Simulation summary

HSE06 on r2SCAN geometries predicts that an In atom (bonded to 6 O; 2.68 Å from the defect) at an O vacancy holding one H (charge -1; as H on metal; the missing O was bonded to 4 In; nearest metals In at 2.0 Å, In at 2.2 Å, In at 2.3 Å, In at 2.4 Å and Zn at 3.3 Å) in amorphous In-Zn oxide (In:Zn = 5:1) (remark: such values missed their lab check, which had only other elements; a learned potential made the glass; it may ionize in a larger cell; metals trap two of the electrons, and in HSE06 such forms are almost never as stable as charge +1) has a ¹¹⁵In quadrupole coupling C_Q (eQV_zz/h) of -71 MHz.
LAK on r2SCAN geometries predicts that an In atom (neighbours O at 2.06, 2.17, 2.17, 2.22 and 2.23 Å; H at 1.92 Å; nearest metal In at 2.97 Å; 1.92 Å from the defect) at interstitial H (charge -1; as H on metal; nearest metals In at 1.9 Å, In at 2.0 Å, In at 2.2 Å, In at 3.0 Å and Zn at 3.3 Å) in amorphous indium-zinc oxide (2:1 In:Zn) (remark: such values missed their lab check, which had only other elements; a learned potential made the glass; usually not the lowest form at this charge; includes a lasting rearrangement of the glass) has a ¹¹⁵In quadrupole coupling C_Q (eQV_zz/h) of -180 MHz and an electric-field-gradient (EFG) asymmetry η of 0.32.